DFT results

Task: estimate the r2SCAN+rVV10 result for CsRbKI$_{3}$ (P2$_{1}$/m).
Answer: mean Bader charge on cesium atoms 0.82 e, mean Bader charge on rubidium atoms 0.83 e, mean Bader charge on potassium atoms 0.82 e and mean Bader charge on iodine atoms -0.82 e

Q: What does r2SCAN shifted to the HSE06 gap give for Cs$_{2}$Ac$_{2}$PuO$_{6}$ (C2/m)?
A: The principal refractive index at 589 nm (axis nearly normal to the ab plane) is 1.76, the index of refraction for b-polarized light (589 nm) is 1.86 and the refractive index n at 8° from [100] (λ = 589 nm) is 1.87.

Task: estimate the r²SCAN result for BaScPd2 (P4/mmm).
Answer: real part ε$_{1}$ of the complex permittivity for 633 nm light -6.7 and Im(ε) at 633 nm 15

Q: What does r²SCAN give for Th2IrAs2 (P63/mmc)?
A: The average Bader volume of Th is 22.7 Å3, the average Bader volume of Ir is 22.2 Å3 and the average Bader volume of As is 25.6 Å3.

Task: estimate the r²SCAN result for Ba$_{2}$PtIrN$_{2}$ (Pmmm).
Answer: atomic volume 20.8 Å^3/atom

Task: estimate the HSE06 result for Pu(BH$_{4}$)$_{3}$ (Fm$\bar{3}$c).
Answer: computed lowest direct bandgap 3.20 eV

Task: estimate the r²SCAN result for Ni8GeSi7 (P-1).
Answer: C$_{24}$ 0.1 GPa, C$_{25}$ 0.1 GPa, C$_{26}$ 2.3 GPa, C$_{34}$ 0.0 GPa, C$_{35}$ -0.1 GPa and C$_{36}$ 12.9 GPa

Task: estimate the r²SCAN result for La$_{2}$Rh$_{5}$Ga$_{4}$ (Fmmm).
Answer: plasma energy ħω_p 3.26 eV, rms Fermi velocity ⟨v_F²⟩^(1/2) 4.30 ×10⁵ m/s, ρ$_{0λ}$ product 21.8 ×10⁻¹⁶ Ω m², ħω_p,min 2.01 eV, max. plasma freq. 4.72 eV and figure of merit ρλ along the optimal transport axis 11.7 ×10⁻¹⁶ Ω m²

Q: What does r2SCAN+rVV10 give for Pm$_{2}$Cl$_{3}$ (C2/m)?
A: The E$_{form}$ is -2.24 eV atom⁻¹.

Task: estimate the r2SCAN+U result for Fe$_{2}$TiO$_{4}$ (P2$_{1}$).
Answer: shortest Ti–O bond length 1.88 angstrom and shortest Fe–O bond length 1.94 angstrom

Task: estimate the r²SCAN result for the 151Eu Mössbauer parameters of EuFeP$_{2}$O$_{7}$ (P$\bar{1}$).
Answer: Eu isomer shift relative to EuF$_{3}$ -13.0 mm/s, nuclear quadrupole coupling constant of europium 12.44 mm/s, principal component of the electric field gradient at the europium site 9.90 ×10²¹ V/m² and quadrupole asymmetry parameter for europium 0.60

Task: estimate the r²SCAN result for Fr$_{2}$NaGa$_{3}$F$_{12}$ (R$\bar{3}$m).
Answer: atomic volume 15.9 Å^3/atom